HSE06 hybrid DFT gives a Si dangling bond (backed by two C and one N) with P in place of the Si near the interface of nitrided SiO2 on 4H-SiC(11-20) (0.7 Å into the 4H-SiC from interface 1) (remark: one site in one model; one charge is only metastable; this method missed its lab check) an Et − Ev (+2/+1), 4H-SiC of -0.29 eV, an Et − Ev (0/-1), 4H-SiC of 4.18 eV, an Et − Ev (0/-2), 4H-SiC of 3.94 eV and an Et − Ev (-1/-2), 4H-SiC of 3.70 eV.